{"formula": "MnPt2Co3", "sg": "C2/m, monoclinic", "xc": "PBEsol", "E_f [eV/atom]": -0.02}
{"formula": "COTe", "sg": "R3m, rhombohedral", "xc": "HSE06+D3(BJ)", "E_f [eV/atom]": -0.02}